Calculated properties

orthorhombic ordered Hf0.25Zr1.75Si (space group Amm2) was studied in PET-MAD-S 1.6 (machine-learned potential), where its shear modulus (Hill average) equals 77.09 GPa, its Young's modulus (Hill average) equals 187.9 GPa, its highest zone-centre vibration of the computed cell equals 318.0 cm⁻¹, its energy of mixing from Hf2Si and Zr2Si in the I4/mcm structure equals 0.962 meV/atom, its Poisson's ratio (Hill average) equals 0.219 and its longitudinal speed of sound in a polycrystal equals 5.690 km/s. orthorhombic WTa2Si6 (space group C222) was studied in DFT-r2SCAN (remark: without LO-TO splitting), where its highest zone-center phonon frequency equals 431 cm⁻¹. Within DFT-PBEsol, In2Ga2PSb3 (space group P3m1) (+1.6% uniaxial strain along [0001], other dimensions held) is found to have a lowest optical phonon at the zone centre (negative if imaginary) of 28.09 cm⁻¹. Within r2SCAN+SOC, orthorhombic ordered CsBr0.75I0.25 (space group Cmmm) is found to have a mean electron effective mass of 0.38 electron masses. orthorhombic Ca3Te2Se (space group Immm) was studied in vdW-DF2 (remark: doubtful), where its mean electron effective mass equals 0.43 electron masses. Cd4MgS4Te (space group I-4m2) was studied in PET-MAD-S 1.6 (machine-learned potential), where its formation energy equals -0.9 eV per atom. tetragonal PdPt (space group I41/amd) was studied in DFT (LDA), where its density of states within about 0.2 eV of the Fermi level equals 1.887 states/eV per atom and its mean Fermi velocity equals 2.978 10⁵ m/s. Within DFT-HSE06, tetragonal Ga2AgZr (space group P4/mmm) (at 1.5 GPa) (remark: without LO-TO splitting) is found to have a highest zone-center phonon frequency of 226 cm⁻¹. rhombohedral Ru2Mo3Cr (space group R-3m) (-2.4% (11-20) biaxial strain) was studied in DFT-PBEsol, where its volume equals 14 Å³ per atom. Within MS1, tetragonal AlB2N3 (space group P-4m2) (at 1.5 GPa) is found to have a calculated smallest direct gap of 3.966 eV. Within DFT-r2SCAN, orthorhombic PbHfGe2O8 (space group Cmmm) is found to have a mean electron effective mass of 0.27 electron masses. In7Sn2 (space group P-31m) (+1.6% biaxial strain in the (11-20) plane) was studied in DFT-HSE06, where its volume equals 27 Å³ per atom.